Relaxed structures from a DFT study of these cases:
- an O vacancy with added F near the interface of orthorhombic HfO2(100) on amorphous SiO2
- an O vacancy near the interface of orthorhombic HfO2(100) on amorphous SiO2

They can include metastable forms and reference structures, such as a clean host or a free molecule. Learned potentials proposed many of the starting structures, and made any amorphous part.

A periodic cell (FHf50O174Si37, net moment 1 μB), relaxed in r2SCAN:
262
Lattice="11.2608 0 0 0.0512 11.2991 0 0 0 25.829" pbc="T T T"
O 11.15 10.232 0.033
O 6.702 1.081 0.124
O 2.858 6.025 0.159
O 4.923 7.651 0.21
O 7.228 8.861 0.236
O 9.265 1.924 0.292
O 0.318 6.771 0.325
O 4.843 4.152 0.408
O 2.434 10.928 0.374
Hf 2.393 1.842 0.922
Hf 9.059 4.136 0.93
Hf 1.072 4.958 0.918
Hf 3.536 9.314 1.089
Hf 11.242 8.587 1.193
Hf 6.802 10.695 1.244
Hf 5.867 2.797 1.336
Hf 4.607 5.884 1.277
Hf 10.415 0.62 1.426
Hf 8.188 7.402 1.384
O 8.75 10.716 1.738
O 4.216 1.598 1.758
O 10.842 3.732 1.833
O 6.542 6.201 1.868
O 1.85 8.418 1.882
O 0.938 1.101 2.432
O 7.66 3.347 2.4
O 1.984 3.404 2.381
O 5.318 10.059 2.395
O 9.876 7.914 2.543
O 8.85 5.609 2.562
O 4.165 7.891 2.647
O 6.464 1.033 2.702
O 3.215 5.582 2.656
O 10.978 10.202 2.68
O 0.727 6.12 2.947
O 7.464 8.651 2.938
O 5.281 3.985 3.023
O 3.017 10.659 2.99
O 9.762 1.658 3.09
Hf 4.595 0.51 3.578
Hf 0.229 2.855 3.597
Hf 7.031 5.111 3.618
Hf 2.431 7.311 3.606
Hf 9.199 9.682 3.715
Hf 3.369 4.019 3.949
Hf 7.917 1.863 3.999
Hf 10.281 6.281 3.994
Hf 5.638 8.565 3.969
Hf 1.264 10.857 3.96
O 3.385 1.907 4.376
O 10.248 4.236 4.509
O 5.78 6.448 4.495
O 1.276 8.765 4.486
O 8.123 11.166 4.497
O 0.496 1.296 4.993
O 9.609 8.088 5.017
O 5.061 10.318 4.998
O 7.256 3.601 5.064
O 2.728 5.819 5.121
O 1.614 3.553 5.187
O 8.395 5.879 5.223
O 10.678 10.354 5.239
O 6.141 1.342 5.273
O 3.956 8.043 5.258
O 7.165 8.969 5.495
O 4.439 4.072 5.674
O 0.172 6.505 5.723
O 2.44 11.034 5.717
O 9.127 2.071 5.757
Hf 2.308 1.803 6.236
Hf 4.504 6.194 6.234
Hf 0.12 8.629 6.23
Hf 6.85 10.913 6.234
Hf 9.024 4.112 6.291
Hf 8.211 7.552 6.527
Hf 10.329 0.655 6.57
Hf 3.64 9.625 6.6
Hf 5.842 2.909 6.663
Hf 1.34 5.113 6.656
F 6.199 7.259 6.923
O 4.115 1.7 7.143
O 1.905 8.5 7.125
O 8.667 10.823 7.144
O 10.843 4.007 7.181
O 6.011 5.039 7.166
O 0.84 1.156 7.555
O 9.934 7.944 7.621
O 5.426 10.177 7.577
O 3.156 5.598 7.723
O 7.743 3.353 7.81
O 8.566 5.789 7.816
O 11.037 10.196 7.784
O 6.512 1.155 7.927
O 1.96 3.375 7.913
O 4.159 8.003 7.933
O 7.591 8.638 8.33
O 0.755 6.217 8.36
O 3.084 10.788 8.362
O 9.778 1.669 8.452
O 5.237 3.707 8.578
Hf 4.732 0.65 8.911
Hf 0.162 2.859 8.923
Hf 2.475 7.408 8.893
Hf 9.242 9.754 8.853
Hf 6.952 5.1 9.013
Hf 1.241 10.807 9.119
Hf 10.146 6.399 9.161
Hf 5.722 8.656 9.198
Hf 7.924 1.891 9.343
Hf 3.323 4.025 9.386
O 5.704 6.543 9.608
O 1.218 8.756 9.652
O 10.238 4.32 9.797
O 3.51 1.941 9.973
O 8.248 11.198 9.956
O 0.672 1.231 10.086
O 9.573 8.152 10.206
O 5.188 10.414 10.158
O 2.71 5.829 10.277
O 10.696 10.365 10.348
O 8.407 5.942 10.417
O 7.285 3.675 10.465
O 6.157 1.437 10.597
O 1.597 3.551 10.611
O 3.899 8.154 10.556
O 4.635 4.282 11.047
O 11.246 6.537 10.995
O 6.956 8.881 10.954
O 2.286 10.804 11.119
O 9.138 2.19 11.162
Hf 4.465 6.378 11.429
Hf 0.125 8.642 11.415
Hf 2.19 1.532 11.503
Hf 9.039 4.253 11.515
Hf 6.712 10.893 11.616
Hf 9.955 0.399 11.683
Hf 8.218 7.541 11.83
Hf 1.239 5.291 11.859
Hf 5.9 3.02 12.113
O 6.379 6.328 12.136
O 1.808 8.17 12.278
Hf 3.347 9.43 12.279
O 10.847 3.983 12.5
O 0.307 1.471 12.601
O 8.442 10.993 12.56
O 3.036 5.788 12.83
O 3.498 1.028 12.945
O 9.887 8.15 12.87
O 10.989 10.28 12.924
O 8.777 5.779 12.988
O 5.164 10.339 13.022
O 6.113 1.237 13.11
O 1.924 3.275 13.241
O 7.478 3.765 13.224
O 4.621 7.7 13.168
Si 0.316 2.864 13.397
O 7.293 8.226 13.547
O 4.568 3.418 13.592
Si 6.103 7.184 13.563
Si 4.805 0.49 13.75
O 0.823 5.842 13.783
Si 10.337 9.244 14.007
Si 7.818 5.116 14.142
O 2.73 9.83 14.152
Si 2.309 6.101 14.323
Si 3.181 3.488 14.374
O 6.475 5.96 14.604
O 0.341 8.681 14.825
O 11.024 2.689 14.855
O 9.204 9.593 15.107
O 2.902 4.857 15.178
O 2.581 7.415 15.194
Si 1.914 8.897 15.169
O 4.772 0.647 15.379
O 2.855 2.313 15.448
O 8.704 4.955 15.478
O 0.402 0.286 15.944
Si 11.05 1.755 16.173
Si 4.102 1.8 16.34
O 9.502 7.34 16.421
O 5.035 3.139 16.502
O 9.495 1.552 16.567
Si 9.206 8.931 16.602
Si 9.408 5.755 16.71
O 1.839 9.512 16.687
O 10.806 5.004 17.041
Si 0.599 10.453 17.123
O 0.572 2.612 17.298
O 7.48 3.081 17.252
O 7.78 9.141 17.398
O 10.449 9.655 17.375
Si 6.023 3.582 17.705
Si 8.664 2.161 17.808
O 3.682 1.369 17.851
Si 11.061 3.79 18.1
O 6.084 5.155 18.112
O 8.628 5.56 18.097
O 0.924 11.289 18.474
O 8.004 0.948 18.632
O 9.7 3.078 18.666
Si 7.063 8.903 18.862
O 5.559 2.75 19.01
Si 7.324 5.799 18.98
O 5.448 9.051 19.142
Si 4.255 1.847 19.312
O 0.675 4.294 19.332
O 7.295 7.37 19.268
O 1.256 6.884 19.656
Si 8.411 0.09 19.935
O 7.779 9.931 19.886
Si 0.328 10.931 19.933
O 10.042 11.272 20.005
O 4.728 0.548 20.123
O 0.52 9.348 20.058
O 3.288 2.664 20.346
O 7.463 5.058 20.401
Si 1.154 5.422 20.35
O 3.065 8.723 20.363
Si 1.535 8.219 20.539
Si 4.673 8.776 20.564
O 2.627 5.106 20.901
O 0.992 0.458 21.103
O 7.961 0.91 21.227
O 5.075 4.365 21.156
O 5.169 7.42 21.305
Si 3.567 3.908 21.388
O 0.173 5.508 21.641
Si 4.689 0.173 21.701
Si 6.569 4.622 21.671
O 5.057 9.901 21.672
O 1.083 7.921 22.071
O 3.26 0.434 22.343
O 7.2 3.267 22.256
Si 7.23 1.671 22.41
Si 1.688 0.668 22.528
O 5.745 1.054 22.55
O 6.474 5.772 22.812
Si 0.444 6.612 22.804
Si 5.437 7.021 22.857
O 3.388 3.673 22.988
O 1.395 2.149 23.113
O 4.056 6.692 23.615
O 10.341 6.78 23.647
O 1.222 10.89 23.635
O 6.141 8.227 23.707
O 8.102 1.409 23.754
O 1.591 6.198 23.849
Si 2.518 2.856 24.089
Si 2.8 6.962 24.637
O 3.314 1.743 24.926
O 2.628 8.489 25.136
Si 7.901 1.928 25.245
Si 10.13 6.447 25.235
Si 5.846 8.69 25.211
Si 1.131 11.071 25.222
O 1.868 3.584 25.444
O 10.62 4.79 25.47
O 7.399 3.428 25.595
O 5.173 10.112 25.606
O 0.573 1.243 25.736
O 8.582 5.903 25.779
O 9.637 7.996 25.824

A periodic cell (FHf50O174Si37, charge +1), relaxed in r2SCAN:
262
Lattice="11.2608 0 0 0.0512 11.2991 0 0 0 25.829" pbc="T T T"
O 11.16 10.246 0.007
O 6.707 1.096 0.108
O 2.862 6.032 0.151
O 4.925 7.664 0.198
O 9.271 1.922 0.294
O 0.326 6.766 0.32
O 7.231 8.847 0.265
O 4.853 4.148 0.423
O 2.449 10.929 0.369
Hf 2.42 1.849 0.919
Hf 9.075 4.124 0.933
Hf 1.086 4.957 0.912
Hf 3.547 9.302 1.055
Hf 11.255 8.592 1.152
Hf 6.807 10.707 1.217
Hf 5.888 2.795 1.33
Hf 4.612 5.896 1.254
Hf 10.441 0.624 1.402
Hf 8.201 7.393 1.395
O 8.76 10.706 1.728
O 4.237 1.589 1.763
O 10.867 3.703 1.832
O 6.543 6.199 1.878
O 1.856 8.419 1.868
O 0.958 1.106 2.433
O 7.681 3.33 2.397
O 2.03 3.406 2.415
O 5.343 10.051 2.384
O 9.911 7.907 2.536
O 3.244 5.57 2.649
O 8.855 5.599 2.575
O 4.165 7.886 2.626
O 11.01 10.202 2.638
O 6.485 1.018 2.682
O 0.734 6.096 2.944
O 7.499 8.607 3.01
O 3.031 10.666 3.002
O 9.786 1.62 3.102
O 5.307 3.962 3.05
Hf 4.611 0.502 3.567
Hf 0.278 2.854 3.587
Hf 7.022 5.109 3.624
Hf 2.423 7.308 3.574
Hf 9.254 9.679 3.667
Hf 5.64 8.544 3.949
Hf 1.27 10.844 3.943
Hf 7.944 1.808 3.962
Hf 3.429 4.046 3.983
Hf 10.283 6.279 3.986
O 3.481 1.952 4.425
O 10.291 4.224 4.519
O 5.784 6.479 4.515
O 1.243 8.746 4.465
O 8.083 11.055 4.502
O 0.506 1.297 5.001
O 7.274 3.55 5.017
O 9.558 8.099 5.03
O 5.048 10.3 5.004
O 2.747 5.8 5.082
O 6.159 1.257 5.22
O 1.673 3.54 5.196
O 8.419 5.826 5.217
O 3.895 8.054 5.223
O 10.685 10.355 5.22
O 0.169 6.529 5.718
O 6.934 8.78 5.681
O 2.409 11.009 5.708
O 9.091 2.026 5.759
O 4.653 4.238 5.756
Hf 2.284 1.775 6.243
Hf 4.437 6.321 6.245
Hf 0.122 8.635 6.233
Hf 9.043 4.073 6.268
Hf 6.839 10.835 6.25
Hf 5.841 2.775 6.516
Hf 8.221 7.484 6.537
Hf 10.322 0.631 6.571
Hf 1.309 5.107 6.623
Hf 3.653 9.663 6.599
O 4.119 1.496 7.036
F 6.438 6.303 7.056
O 1.936 8.525 7.116
O 8.659 10.751 7.123
O 10.861 3.959 7.157
O 0.817 1.139 7.577
O 3.021 5.699 7.611
O 9.928 7.966 7.623
O 5.418 10.191 7.642
O 7.475 3.533 7.697
O 8.754 5.738 7.809
O 4.31 7.902 7.808
O 11.009 10.201 7.791
O 6.548 1.133 7.878
O 1.967 3.358 7.911
O 4.915 3.274 8.347
O 7.537 8.508 8.306
O 9.698 1.772 8.39
O 0.754 6.229 8.353
O 3.075 10.734 8.386
O 5.152 4.699 8.538
Hf 2.506 7.41 8.845
Hf 4.725 0.661 8.91
Hf 0.146 2.871 8.922
Hf 9.203 9.724 8.863
Hf 7.104 5.286 9.015
Hf 1.218 10.8 9.131
Hf 10.217 6.438 9.189
Hf 7.874 1.94 9.315
Hf 5.709 8.708 9.271
Hf 3.282 3.966 9.441
O 1.192 8.729 9.621
O 5.819 6.666 9.692
O 10.251 4.339 9.807
O 8.22 11.243 9.906
O 3.426 1.869 9.991
O 0.59 1.232 10.101
O 2.717 5.843 10.25
O 9.58 8.169 10.219
O 5.136 10.467 10.225
O 10.662 10.364 10.332
O 7.277 3.758 10.378
O 8.451 5.987 10.442
O 3.897 8.168 10.472
O 6.149 1.493 10.57
O 1.571 3.55 10.628
O 6.995 8.956 10.943
O 11.267 6.561 11.024
O 9.086 2.216 11.142
O 4.602 4.255 11.069
O 2.197 10.781 11.13
Hf 4.465 6.386 11.399
Hf 0.155 8.67 11.422
Hf 2.141 1.503 11.536
Hf 9.039 4.267 11.522
Hf 6.714 10.955 11.626
Hf 9.963 0.431 11.658
Hf 1.25 5.304 11.871
Hf 8.229 7.579 11.856
Hf 5.892 3.057 12.118
O 6.375 6.325 12.143
O 1.849 8.181 12.258
Hf 3.364 9.465 12.282
O 10.836 4.008 12.514
O 8.45 11.035 12.541
O 0.269 1.5 12.619
O 3.057 5.792 12.826
O 3.478 0.976 12.936
O 9.899 8.178 12.869
O 10.994 10.307 12.909
O 8.774 5.809 12.99
O 5.198 10.346 13.043
O 6.092 1.261 13.087
O 4.619 7.731 13.108
O 7.478 3.798 13.207
O 1.917 3.274 13.252
Si 0.301 2.892 13.421
O 7.276 8.248 13.541
O 4.559 3.394 13.598
Si 6.089 7.198 13.552
Si 4.803 0.494 13.757
O 0.843 5.855 13.786
Si 10.354 9.274 14.007
Si 7.813 5.147 14.145
O 2.749 9.843 14.142
Si 2.333 6.111 14.323
Si 3.176 3.487 14.388
O 6.462 5.986 14.605
O 0.367 8.698 14.8
O 11.017 2.711 14.878
O 9.22 9.608 15.106
O 2.916 4.865 15.178
O 2.613 7.431 15.179
Si 1.935 8.909 15.164
O 4.779 0.665 15.379
O 2.852 2.313 15.458
O 8.696 4.972 15.475
O 0.41 0.294 15.941
Si 11.05 1.758 16.187
Si 4.106 1.811 16.35
O 9.517 7.348 16.405
O 5.032 3.154 16.503
O 9.496 1.546 16.576
Si 9.222 8.938 16.603
Si 9.415 5.766 16.707
O 1.86 9.523 16.675
O 10.809 5.003 17.028
Si 0.618 10.46 17.121
O 7.48 3.089 17.239
O 0.574 2.612 17.311
O 7.798 9.146 17.398
O 10.473 9.655 17.369
Si 6.028 3.596 17.702
Si 8.66 2.17 17.808
O 3.694 1.373 17.859
Si 11.059 3.797 18.1
O 6.095 5.169 18.107
O 8.639 5.577 18.094
O 0.954 11.287 18.471
O 7.993 0.962 18.634
O 9.695 3.091 18.662
Si 7.077 8.912 18.864
O 5.567 2.766 19.009
Si 7.333 5.811 18.978
O 5.46 9.063 19.143
Si 4.271 1.855 19.318
O 0.677 4.305 19.327
O 7.304 7.38 19.273
O 1.262 6.895 19.659
Si 8.424 0.1 19.926
O 7.797 9.939 19.885
Si 0.343 10.943 19.927
O 10.057 11.293 19.971
O 4.756 0.56 20.127
O 0.528 9.363 20.073
Si 1.158 5.43 20.346
O 3.299 2.668 20.352
O 7.474 5.062 20.396
O 3.074 8.728 20.366
Si 1.542 8.227 20.543
Si 4.682 8.784 20.562
O 2.627 5.109 20.906
O 1.001 0.479 21.096
O 7.989 0.911 21.229
O 5.082 4.379 21.152
O 5.182 7.426 21.301
Si 3.576 3.917 21.386
O 0.171 5.512 21.634
Si 4.709 0.178 21.703
Si 6.579 4.625 21.664
O 5.061 9.903 21.677
O 1.09 7.923 22.077
O 3.278 0.455 22.34
O 7.206 3.269 22.251
Si 7.248 1.674 22.402
Si 1.706 0.683 22.514
O 5.769 1.046 22.559
O 6.484 5.771 22.811
Si 0.445 6.611 22.796
Si 5.453 7.023 22.848
O 3.407 3.684 22.992
O 1.411 2.157 23.12
O 4.069 6.705 23.613
O 10.345 6.772 23.648
O 1.245 10.9 23.623
O 8.127 1.42 23.747
O 6.17 8.22 23.706
O 1.593 6.192 23.844
Si 2.54 2.862 24.087
Si 2.803 6.961 24.619
O 3.337 1.752 24.932
O 2.625 8.488 25.129
Si 7.914 1.939 25.231
Si 10.135 6.439 25.232
Si 5.868 8.688 25.201
Si 1.152 11.081 25.204
O 1.89 3.586 25.453
O 10.629 4.783 25.478
O 7.416 3.437 25.595
O 5.197 10.115 25.588
O 0.597 1.251 25.735
O 8.593 5.897 25.798
O 9.638 7.992 25.821

A periodic cell (FHf50O174Si37, charge +1), relaxed in r2SCAN:
262
Lattice="11.2608 0 0 0.0512 11.2991 0 0 0 25.829" pbc="T T T"
O 9.655 7.98 0.014
O 6.689 1.085 0.128
O 2.873 6.007 0.121
O 11.155 10.21 0.075
O 4.939 7.633 0.216
O 7.236 8.864 0.24
O 9.257 1.91 0.317
O 0.349 6.794 0.339
O 4.82 4.142 0.403
O 2.45 10.935 0.361
Hf 9.075 4.119 0.947
Hf 2.359 1.838 0.983
Hf 1.099 4.991 1.012
Hf 3.565 9.353 1.136
Hf 6.794 10.705 1.249
Hf 5.852 2.783 1.336
Hf 4.616 5.876 1.288
Hf 11.219 8.592 1.268
Hf 8.172 7.378 1.377
Hf 10.381 0.584 1.476
O 4.197 1.577 1.785
O 10.876 3.728 1.847
O 6.566 6.132 1.81
O 8.71 10.704 1.769
O 1.86 8.449 1.879
O 7.647 3.341 2.391
O 2.007 3.375 2.445
O 5.305 10.059 2.404
O 0.936 1.069 2.455
O 8.863 5.576 2.545
O 3.158 5.562 2.608
O 4.164 7.875 2.638
O 9.815 7.907 2.561
O 6.443 1.044 2.717
O 10.933 10.189 2.732
O 0.709 6.135 2.914
O 5.268 3.992 3.003
O 7.391 8.565 2.957
O 3.011 10.652 3.013
O 9.77 1.689 3.092
Hf 4.605 0.506 3.62
Hf 0.249 2.829 3.619
Hf 7.036 5.091 3.611
Hf 2.414 7.302 3.629
Hf 9.076 9.579 3.868
Hf 7.929 1.884 3.999
Hf 3.42 4.05 3.999
Hf 10.273 6.254 4
Hf 5.59 8.509 3.972
Hf 1.228 10.808 3.98
O 3.473 1.952 4.444
O 5.722 6.437 4.378
O 10.283 4.213 4.521
O 1.2 8.738 4.477
O 8.147 11.249 4.502
O 0.5 1.255 5.011
O 9.67 7.955 5.031
O 5.133 10.268 5.032
O 7.256 3.59 5.059
O 2.757 5.77 5.084
O 1.659 3.514 5.213
O 8.393 5.834 5.166
O 3.741 8.059 5.169
O 6.12 1.329 5.295
O 10.629 10.312 5.308
O 7.633 9.136 5.452
O 4.624 4.223 5.72
O 0.229 6.462 5.712
O 2.496 11.024 5.698
O 9.138 2.072 5.769
Hf 4.559 6.323 6.246
F 5.859 8.04 6.184
Hf 6.883 10.929 6.243
Hf 2.308 1.77 6.257
Hf 9.059 4.107 6.29
Hf 0.059 8.57 6.258
Hf 10.311 0.648 6.598
Hf 1.375 5.086 6.639
Hf 8.01 7.416 6.551
Hf 3.665 9.616 6.609
Hf 5.838 2.902 6.664
O 6.405 5.953 7.08
O 1.894 8.538 7.145
O 4.11 1.73 7.187
O 10.894 3.957 7.169
O 8.639 10.913 7.247
O 0.836 1.12 7.575
O 9.812 7.946 7.611
O 7.639 3.413 7.727
O 3.154 5.638 7.671
O 5.434 10.222 7.655
O 8.759 5.679 7.809
O 10.991 10.16 7.823
O 1.992 3.363 7.923
O 4.198 7.959 7.909
O 6.494 1.179 7.951
O 0.752 6.243 8.33
O 7.466 8.524 8.3
O 3.078 10.777 8.352
O 9.76 1.749 8.453
O 5.24 3.888 8.458
Hf 9.185 9.711 8.841
Hf 4.729 0.64 8.932
Hf 0.184 2.886 8.929
Hf 6.923 5.179 8.897
Hf 2.469 7.379 8.862
Hf 1.223 10.808 9.107
Hf 10.162 6.409 9.153
Hf 7.907 1.913 9.32
Hf 3.418 4.011 9.33
Hf 5.659 8.683 9.276
O 5.676 6.588 9.662
O 1.224 8.743 9.672
O 10.297 4.351 9.834
O 3.521 1.946 9.981
O 8.22 11.202 9.968
O 0.63 1.229 10.093
O 2.722 5.803 10.236
O 9.559 8.147 10.214
O 5.06 10.424 10.306
O 10.658 10.353 10.331
O 7.279 3.686 10.4
O 8.385 5.951 10.373
O 3.852 8.164 10.543
O 6.157 1.436 10.599
O 1.6 3.523 10.611
O 6.96 8.92 10.949
O 0.035 6.579 11.002
O 4.641 4.29 11.05
O 2.247 10.831 11.06
O 9.111 2.198 11.152
Hf 4.454 6.37 11.422
Hf 0.098 8.673 11.409
Hf 2.167 1.559 11.486
Hf 9.01 4.259 11.478
Hf 6.737 10.934 11.648
Hf 9.957 0.423 11.655
Hf 1.22 5.242 11.815
Hf 8.207 7.525 11.803
Hf 5.903 3.032 12.076
O 6.375 6.328 12.135
Hf 3.45 9.559 12.159
O 1.862 8.296 12.265
O 10.817 3.975 12.499
O 0.284 1.464 12.603
O 8.46 11.034 12.588
O 2.994 5.798 12.79
O 3.48 0.911 12.91
O 9.86 8.155 12.856
O 10.974 10.273 12.905
O 8.77 5.786 12.959
O 6.101 1.252 13.104
O 4.615 7.709 13.137
O 5.214 10.327 13.095
O 1.897 3.25 13.236
O 7.459 3.783 13.203
Si 0.279 2.857 13.4
O 7.279 8.248 13.52
O 4.524 3.361 13.553
Si 6.09 7.194 13.55
O 0.799 5.852 13.745
Si 4.81 0.497 13.764
Si 10.308 9.247 13.995
O 2.67 9.802 14.042
Si 7.817 5.127 14.123
Si 2.285 6.094 14.29
Si 3.156 3.47 14.362
O 6.485 5.987 14.6
O 0.321 8.666 14.79
O 10.99 2.689 14.859
O 2.891 4.856 15.14
Si 1.892 8.88 15.117
O 9.195 9.603 15.108
O 2.57 7.41 15.154
O 4.751 0.661 15.387
O 2.831 2.31 15.447
O 8.708 4.958 15.453
O 0.389 0.298 15.942
Si 11.021 1.759 16.182
Si 4.078 1.814 16.351
O 9.505 7.344 16.398
O 5.01 3.153 16.5
O 9.472 1.548 16.59
Si 9.221 8.934 16.604
O 1.864 9.538 16.612
Si 9.401 5.76 16.692
O 10.798 5.01 17.032
Si 0.623 10.459 17.106
O 0.552 2.613 17.303
O 7.455 3.089 17.257
O 7.805 9.152 17.407
O 10.486 9.641 17.358
Si 5.998 3.596 17.705
Si 8.642 2.178 17.824
O 3.657 1.385 17.86
Si 11.049 3.802 18.098
O 6.061 5.173 18.1
O 8.605 5.572 18.068
O 0.984 11.26 18.468
O 7.978 0.979 18.667
O 9.683 3.104 18.667
Si 7.088 8.917 18.872
O 5.526 2.774 19.014
Si 7.308 5.81 18.962
O 5.474 9.091 19.15
Si 4.228 1.864 19.323
O 0.681 4.309 19.317
O 7.293 7.378 19.269
O 1.269 6.904 19.641
O 10.025 0.024 19.945
Si 8.437 0.102 19.94
O 7.828 9.932 19.892
Si 0.354 10.938 19.923
O 4.694 0.564 20.136
O 0.511 9.354 20.075
Si 1.163 5.44 20.329
O 3.077 8.746 20.35
O 3.262 2.676 20.365
O 7.444 5.049 20.374
Si 1.549 8.233 20.53
Si 4.685 8.803 20.56
O 2.635 5.129 20.892
O 1.014 0.447 21.115
O 5.072 4.344 21.205
O 8.009 0.883 21.263
O 5.186 7.442 21.293
Si 3.55 3.92 21.401
O 0.173 5.525 21.616
Si 4.688 0.192 21.715
Si 6.581 4.615 21.664
O 5.054 9.919 21.684
O 1.115 7.926 22.068
O 7.238 3.268 22.242
O 3.271 0.451 22.4
Si 7.254 1.673 22.412
O 5.759 1.075 22.541
Si 1.689 0.649 22.551
O 6.505 5.783 22.792
Si 0.457 6.617 22.782
Si 5.469 7.03 22.835
O 3.327 3.699 23.002
O 1.379 2.117 23.169
O 4.08 6.687 23.586
O 10.367 6.785 23.647
O 6.151 8.229 23.71
O 1.217 10.871 23.659
O 8.106 1.413 23.77
O 1.605 6.182 23.821
Si 2.487 2.873 24.113
Si 2.822 6.932 24.591
O 3.342 1.802 24.972
O 2.65 8.447 25.149
Si 10.166 6.447 25.229
Si 5.851 8.679 25.216
Si 1.113 11.064 25.245
Si 7.9 1.93 25.258
O 1.846 3.581 25.488
O 10.667 4.805 25.507
O 7.4 3.429 25.608
O 5.162 10.096 25.613
O 0.563 1.231 25.77
O 8.621 5.886 25.766
